Q: What does optB88-vdW give for triclinic ordered LaTe₀.₅Se₀.₂₅S₁.₂₅ [P1] (remark: doubtful: it includes the strain energy of another functional's geometry)?
A: The energy relative to the composition-weighted average of La₄Se₃S₅ and La₄Te₃S₅ in their P1 forms is 17.70 meV/atom.